Simulation summary

r²SCAN gives silicon carbide (SiC) in F-43m, cubic (under uniaxial tension along [221], all other stress components relaxed) a smallest silicon–carbon separation at maximum stress between atoms that were neighbours at zero strain of 1.87 angstrom and a length of the longest original Si–C bond at the stress maximum of 2.23 angstrom.